First-principles data

r2SCAN predicts that TiCuCsSe3 (P21/m, No. 11) has a formation energy of -1.17 eV/atom.

BEEF-vdW predicts that a neutral Si-on-Mo antisite in Ta3MoSi2 (Fmm2) (36-atom cell, from the pure elements) (remark: doubtful: it includes the strain energy of another functional's geometry) has a formation energy of 1.68 eV.